Computed values

With r2SCAN meta-GGA, we obtain for a Zn atom (bonded to 3 O; to 4 O without the defect; 1.98 Å from the defect) at an O vacancy (charge 0; the missing O was bonded to 2 In and 2 Zn; nearest metals In at 1.4 Å, Zn at 2.0 Å, Zn at 2.0 Å, Zn at 3.3 Å and Ga at 3.3 Å) in a-InGaZnO4 model prepared by cooling at 270 K/ps (remark: not checked against measurements; a learned potential made the glass; the structure isn't a minimum in HSE06; includes a lasting rearrangement of the glass; with the core hole its sign may differ) an initial-state zinc 1s core-electron binding energy minus its mean value in the film without defects of 0.38 eV and an initial-state contribution to the Zn 1s binding energy shift, referenced to the same atom with no defect present of 0.65 eV.